Simulation summary

[PBE+D3(BJ)] rhombohedral ordered Cd0.5Zn0.5S [R3m, No. 160], (11-20)-oriented surface, thickness t = 4.0 Å: ionisation energy = 6.09 eV